DFT results

## amorphous InGaZnO4 of low density (5.24 g/cm³), O atom (bonded to 2 Ga and 1 Zn; 2.82 Å from the defect) at an O vacancy (charge +2; the missing O was bonded to 2 Ga and 1 Zn; nearest metals Ga at 2.2 Å, Zn at 2.3 Å, Ga at 2.6 Å, Zn at 3.0 Å and Ga at 3.3 Å)
DFT-r2SCAN results
remark: such values missed their lab check; a learned potential made the glass; the structure isn't a minimum in HSE06; includes a lasting rearrangement of the glass
¹⁷O C_Q: 5.57 MHz
electric-field-gradient (EFG) asymmetry η: 0.57